{"formula": "Si(100)-(2×1) fully terminated by H–Si–Si–NH2 dimers, all oriented the same way along the row", "case": "reaction N-H* + ZrCl4 → N-ZrCl3* + HCl (first ligand exchange), 1.18 nm² supercell", "xc": "rev-vdW-DF2//r2SCAN+rVV10", "remark": "not checked against measurements", "binding energy of the reactant to the surface (negative if bound) [eV]": -1.66, "ΔE from infinitely separated reactants to infinitely separated products [eV]": 0.03, "E(separated products) − E(separated reactants) at the best site found [eV]": -0.05, "ΔE (separated reactants → adsorbed products, before desorption) [eV]": -0.72, "volatile by-product desorption energy [eV]": 0.75}
{"formula": "single H substituting for one O in amorphous In–Ga oxide of composition In:Ga = 1:1", "case": "-1 charge state, H–Ga and H–In bond lengths 1.54 and 2.02 Å, shortest H···O distance 2.27 Å", "xc": "r2SCAN", "remark": "a learned potential made the glass; this method's wavenumbers just missed their lab check", "largest harmonic wavenumber of the hydrogen vibrations [1/cm]": 2046, "Bader charge on H [e]": -0.43}